First-principles data

* CaO6V2 (#12): DFT (r2SCAN) electron effective mass along the b axis 1.4 m_0, m_e* at 16° from the (100) plane normal 3.6 m_0, effective mass of electrons at an angle of 16° to the crystallographic c axis 27 m_0
* Al4As2BaO12 (#87): DFT (r2SCAN) E_f -2.68 eV atom⁻¹